Calculated properties

| formula | space group | system | method | remark | result |
|---|---|---|---|---|---|
| diamond cubic Si | Fd-3m | C_Si–N_Si, charge 0, spin 1/2, about C3v symmetry, nucleus: Si with 4 Si at 2.35 to 2.36 Å, 5.54 Å from the atom with the most spin, mean of 3 alike | HSE06 | sensitive to the k-mesh; rough, as it's sensitive to the k-mesh; the isotropic part lacks core polarization | A_iso(²⁹Si) -7.07 MHz; anisotropic HF interaction constant b for ²⁹Si (defined by A∥ = a + 2b) -1.89 MHz |
| amorphous Al2O3 with 7.2 OH per nm² | - | inhibitor layer of methanesulfonic acid (bound by MeSO3H + OH* → CH3SO3* + H2O), 1.11 nm² cell | rev-vdW-DF2//r²SCAN+rVV10 | r2SCAN+rVV10 missed its lab check on layers' densities and losses; one patch of a glass that a learned potential made; the slab has a lower form | reaction energy per newly adsorbed molecule as the surface density rises from 0 to 0.9 molecules/nm² -1.18 eV; reaction energy per newly adsorbed molecule as the surface density rises from 0.9 to 1.8 molecules/nm² -1.16 eV; reaction energy per newly adsorbed molecule as the surface density rises from 1.8 to 2.7 molecules/nm² -0.63 eV; reaction energy per newly adsorbed molecule as the surface density rises from 2.7 to 3.6 molecules/nm² -0.54 eV; reaction energy per newly adsorbed molecule as the surface density rises from 3.6 to 4.5 molecules/nm² 0.35 eV |
| cubic SiC (3C, F-43m) with 6.25% of the carbon atoms replaced by nitrogen (3.0×10²¹ cm⁻³) | - | periodically doped with neutral impurities, r2SCAN cell parameters from before doping, excluding SOC | HSE06 on r²SCAN geometries | not checked against measurements | dopant scattering strength for electrons 0.00 eV from the band edge at scattering vector 1.44 Å⁻¹, as rms matrix element times cell volume 45 eV Å³ |
| MoP | P-6m2 | freestanding 3.02 nm (0001) film, atomic layers: 19, termination: P on both faces | PBEsol + non-self-consistent spin-orbit coupling on rescaled r²SCAN geometries | - | N(E_F) 0.464 states/(eV atom) |
| C on O's site near the interface of amorphous SiO2 on amorphous InGaZnO4 (model 2) | - | 2.0 Å into the amorphous InGaZnO4 from interface 1 | HSE06 | one site in one model; shallow levels aren't counted; includes a wider rearrangement of the stack | stable charge state q for any E_F in the a-InGaZnO4 gap 4 e |
| a free-standing (100) film of 10 cation layers cut from rutile (P42/mnm) GeO2 | - | bare | r²SCAN+rVV10 | not checked against measurements | average bond length of 2-fold coordinated surface O 1.81 angstrom; average q_Bader of surface O bound to 2 cations -1.17 e; average bond length of 3-fold coordinated surface O 1.93 angstrom; average q_Bader of surface O bound to 3 cations -1.27 e |
| a-Si3N4 with 4.3 NH2/nm² and 4.3 NH/nm² | - | etch step (*N)2Si(OH)2 + H2O(g) → (*N)Si(OH)3 + *NH (H2O breaking the Si-N back bond; once the site has reacted with 1 H2O), at the Si atom initially bonded to two O (1.63, 1.66 Å) and two N (1.75, 1.79 Å), 1.75 Å bond cleaved, 1.16 nm² surface cell | transition-state theory on rev-vdW-DF2//r²SCAN+rVV10 | r2SCAN+rVV10 missed its lab check on barriers; its edge-sharing tetrahedra may be unusually reactive; one patch of a glass that a learned potential made; one site of one small amorphous model; the surface is metastable, as it has a lower form | log10 reaction rate (s⁻¹ per free site, from gas, 1 Torr, 25 °C) -17.7; log10 reaction rate (s⁻¹ per free site, from gas, 1 Torr, 250 °C) -9.6; log10 reaction rate (s⁻¹ per free site, from gas, 1 Torr, 600 °C) -5.2; base-10 logarithm of the first-order rate constant in s⁻¹ for reaction of the adsorbed reactant at 25 °C -15.2; base-10 logarithm of the first-order rate constant in s⁻¹ for reaction of the adsorbed reactant at 250 °C -3.7; base-10 logarithm of the first-order rate constant in s⁻¹ for reaction of the adsorbed reactant at 600 °C 2.4 |
| diamond-cubic Ge | Fd-3m | As_Ge–Ga_Ge, at the measured lattice, charge 0, atom: Ga with 3 Ge at 2.42 Å and 1 As at 2.50 Å, part of the defect | r2SCAN | - | QTAIM atomic charge of Ga in the ground state 0.42 e |
| α-cristobalite SiO2(101) surface with 4.9 single silanol groups per nm² | - | surface O atom (bonded to Si, and to Mo of the adsorbate; 0.1 Å above the adsorbate-free surface's top heavy atom) beside the adsorbed product of the step O-H* + MoOCl4 → O-MoOCl3* + HCl, coverage = 0.61/nm2 | r²SCAN ΔSCF on r²SCAN+rVV10 geometries | its lab check passed, but had no case like this; the product may have lower forms | O 1s XPS binding energy referred to the vacuum level of the surface before adsorption and calibrated to a single measured peak 538.09 eV; ΔBE(O 1s) vs. the substrate peak 0.12 eV; ΔBE_initial(O 1s) vs. substrate peak 1.37 eV; final-state term of ΔE_B(O 1s) relative to the substrate peak -1.25 eV |
| low-density amorphous InGaZnO4 (5.53 g/cm³) | - | H atom (neighbours Ga at 1.54 Å (which has 3 O); nearest O at 2.76 and 2.80 Å) at an O vacancy holding one H (charge 0; as H on metal; the missing O was bonded to 3 In and 1 Ga; nearest metals Ga at 1.9 Å, In at 2.6 Å, In at 2.6 Å, In at 3.2 Å and Ga at 3.2 Å) | r2SCAN | not checked against measurements; a learned potential made the glass; this form is never the stable one in HSE06 | isotropic ¹H HFCC 22.6 MHz; weakest principal hyperfine coupling to the hydrogen-1 nucleus 20.8 MHz; ¹H hyperfine coupling tensor principal component (intermediate in magnitude) 21.1 MHz; strongest principal hyperfine coupling to the hydrogen-1 nucleus 25.8 MHz |
| 5-layer stack of WS2 in AbA BcB CaC BcB AbA stacking | - | stacking listed bottom to top, anions in uppercase | r²SCAN+rVV10 | not checked against measurements | avg. ESP at layer 2 atoms minus avg. ESP at layer 1 atoms (bottom-up numbering) -46.3 mV; electron transfer into layer 2 from the underlying layer 1 1.63 ×10¹² cm⁻²; avg. ESP at layer 3 atoms minus avg. ESP at layer 2 atoms (bottom-up numbering) -54.1 mV; electron transfer into layer 3 from the underlying layer 2 1.70 ×10¹² cm⁻²; avg. ESP at layer 4 atoms minus avg. ESP at layer 3 atoms (bottom-up numbering) 54.1 mV; electron transfer into layer 4 from the underlying layer 3 -1.70 ×10¹² cm⁻² |
| otherwise H-saturated 4H-SiC(11-20) | - | reaction SiH3* → SiH2* + H* (decomposition of an adsorbed fragment; the group's H moves to a surface C atom that is bonded to its site) at two bonded surface atoms (Si-SiH3 and bare C), 1.07 nm² simulation cell | HSE06-D3(BJ)//r²SCAN+rVV10 | r2SCAN+rVV10 missed its lab check on barriers | energy barrier 1.16 eV; activation energy of the reverse reaction 1.85 eV |
| 4-layer stack of InSe in AbbA BaaB AbbA BaaB stacking | - | stacking listed bottom to top, anions in uppercase | rev-vdW-DF2 | not checked against measurements | a (fixed at the monolayer value) 4.035 angstrom; interlayer binding energy per interface 15.50 meV/Å^2; out-of-plane potential difference (top minus bottom, in vacuum) 0.0 mV; vertical 2D polarization (up is positive) 0.000 pC/m |
| AlSb | F-43m | N on Sb's site | DD-RSH-CAM | - | zero-phonon line energy E_ZPL for capture of a hole by the defect with charge -1 1.26 eV |
| amorphous In-Ga-Zn-O (In:Ga:Zn = 2:1:2) | - | O atom (bonded to 2 In and 1 Zn; 2.91 Å from the defect) at interstitial H (charge -1; as H on metal; nearest metals Zn at 1.7 Å, Zn at 1.7 Å, In at 2.7 Å, In at 3.2 Å and Zn at 3.4 Å) | r2SCAN | not checked against measurements; a learned potential made the glass; usually not the lowest form at this charge; without the cell's charged background, about 0.2 eV higher per unit of positive charge; with the core hole its sign may differ | initial-state O 1s binding energy relative to the average for oxygen in the defect-free film -0.52 eV; change in the atom's initial-state O 1s binding energy on introducing the defect -0.27 eV |
| gaseous SiH(NMe2) | - | name: (dimethylamido)hydridosilicon | B2GP-PLYP-D3(BJ)//ωB97X-D3(BJ) | not checked against measurements; more diffuse functions might bind the anion more; the ion is at best metastable | EA_adiab 0.01 eV; vertical detachment energy (VDE) of the anion 0.17 eV |
| gaseous TeHBr⁺ | - | doublet, cation of: bromohydridotellurium | ωB97X-D3(BJ) | - | mode 1 harmonic frequency (3 modes sorted low to high) 324 cm⁻¹; mode 2 harmonic frequency (3 modes sorted low to high) 687 cm⁻¹; mode 3 harmonic frequency (3 modes sorted low to high) 2178 cm⁻¹ |
| O3 adsorbate on a clean In0.5Ga0.5As(110) substrate | - | intact molecule, surface coverage 0.69 nm^-2 | r²SCAN+rVV10 | the alloy is an ordered stand-in; at best metastable, as a reacted form is lower in r2SCAN+rVV10 | net Bader charge of the adsorbate -1.24 e; vacuum level shift upon adsorption 0.32 eV |
| the gas-phase dissociative ionization e⁻ + Ru(OH)2 → Ru(OH) + OH⁺ + 2 e⁻ | - | - | PBE0-D3(BJ)//ωB97X-D3(BJ) | not checked against measurements | reaction threshold energy from thermochemistry at 0 K 16.90 eV |
| gas-phase dissociative ionization e⁻ + SnH2(PMe3) → SnH2⁺ (as loosely held pieces) + PMe3 + 2 e⁻ | - | - | ωB97M-V//ωB97X-D3(BJ) | not checked against measurements | reaction threshold energy from thermochemistry at 0 K 8.84 eV |
| the reaction Al(CH3)F2* → Al(CH3)F* + F* on Al/Ir-terminated IrAl(110) | - | - | harmonic transition-state theory on r²SCAN+rVV10//rev-vdW-DF2 | the same calculation in rev-vdW-DF2 missed its lab check on barriers | log₁₀ of the forward rate constant k_f (s⁻¹) at 200 °C 5.0; log₁₀ of the forward rate constant k_f (s⁻¹) at 300 °C 6.5; log₁₀ of the forward rate constant k_f (s⁻¹) at 400 °C 7.6; log10 k_b (s⁻¹ per site, unit coverages) at 300 °C 12.3; log10 of the fraction of gas-phase collisions with the surface that lead to reaction at 300 °C 0.0 |
| gas-phase protolysis Ti(N(CH3)2)4 + CH3OH → Ti(N(CH3)2)3(CH3O) + HN(CH3)2 | - | - | ωB97M-V//ωB97X-D3(BJ) | this method missed its lab check on transition metals' reaction enthalpies | H(products) − H(reactants) at 298 K -61.8 kJ mol⁻¹; Gibbs free energy of the products relative to the reactants at 100 °C and 1 bar -71.7 kJ mol⁻¹; Gibbs free energy of the products relative to the reactants at 200 °C and 1 bar -73.8 kJ mol⁻¹; Gibbs free energy of the products relative to the reactants at 300 °C and 1 bar -75.8 kJ mol⁻¹; Gibbs free energy of the products relative to the reactants at 400 °C and 1 bar -77.6 kJ mol⁻¹ |
| F in an interstitial position at the (101) twin GB of C54 TiSi2 | - | most stable interstitial site, one solute atom per 0.80 nm², with a the shortest axis and c the longest | r2SCAN | not checked against measurements | segregation energy relative to an interstitial site in bulk TiSi2 (negative = favourable) -0.33 eV |
| gas-phase reaction WO2F2 → WOF2 + O | - | - | a collision-limit estimate on CCSD(T)//PBE0-D3(BJ) with Lindemann falloff | not checked against measurements; the products need a change of spin | log k upper limit (base 10, k in s⁻¹) at 300 °C and 100 Pa N2 -44.4 |